Simulation summary

TASK on r2SCAN geometries run on P42/mnm phase of SnO2 in which cerium substitutes for 2.08% of the tin atoms (5.7×10²⁰ dopants per cm³), periodically repeated neutral dopants, lattice constants fixed at the undoped r2SCAN values, no SOC (remark: not checked against measurements) finished: theoretical average in-gap impurity band energy relative to the VBM = 2.66 eV, theoretical lowest energy of the dopant-induced band in the gap, referenced to the top of the valence band = 2.66 eV, theoretical in-gap impurity band maximum above the valence band edge = 2.66 eV, electron filling of the in-gap dopant band = 0.0 %, fraction of the in-gap impurity band localized on Ce = 100 %, degree of localisation of the in-gap impurity band on the atoms neighbouring Ce = 0.0 %